Calculated properties

a (100)-oriented monoclinic ordered In0.5Ga0.5S surface (No. 11) (12.7 Å thin film) was studied in LDA, where its E_vac − E_VBM equals 5.3 eV.
Within HSE03, an ultrathin sheet of BiRhBr6 is found to have an E_vac − E_VBM of 7.1 eV.
The (110) surface of Rb2CaBr4 (C2/m) (8.2 Å film) was studied in HLE17, where its E_vac − E_VBM equals 7.8 eV.
a (110)-oriented chalcopyrite copper gallium selenide surface (7.9 Å thin film) was studied in PBEsol, where its E_vac − E_VBM equals 5.2 eV.
Within r2SCAN, the (100) surface of Sr2Cu2ZnO2Se2 (I4/mmm) (8.1 Å film) is found to have an E_vac − E_VBM of 3.9 eV.
An ultrathin sheet of monoclinic Bi2In2Sb2Te9 (No. 8) (number of layers: 2) was studied in MS1 (remark: doubtful), where its E_vac − E_VBM equals 5.1 eV.
Within PBEsol, the (100) surface of CdHg4Se2Te3 (I-4m2) (6.8 Å film) is found to have an E_vac − E_VBM of 5.0 eV.
Within SCAN, the (110) surface of TlCl (Fm-3m) (11.2 Å film) is found to have an E_vac − E_VBM of 5.7 eV.